ζ-niobium pentoxide, silver atom occupying a niobium lattice site; DD-RSH-CAM; nearest-neighbour Ag–O distance, charge state -3 2.04 angstrom; Ag displacement from the ideal lattice site, charge state -3 0.11 angstrom; nearest-neighbour Ag–O distance, charge state -4 2.21 angstrom; Ag displacement from the ideal lattice site, charge state -4 0.11 angstrom
cuprite cuprous oxide, silver interstitial; HSE06; nearest-neighbour Ag–O distance, charge state +1 2.34 angstrom; nearest-neighbour Ag–Cu distance, charge state 0 2.43 angstrom
dysprosium oxide (space group Ia-3, No. 206), silver interstitial; HSE06 (remark: the guest may have taken a host atom's site); nearest-neighbour Ag–O distance, charge state -1 2.23 angstrom
alpha-quartz SiO2 (space group P3221), Ag on Si's site; HSE06; nearest-neighbour Ag–O distance, charge state +3 1.90 angstrom; Ag displacement from the ideal lattice site, charge state +3 1.91 angstrom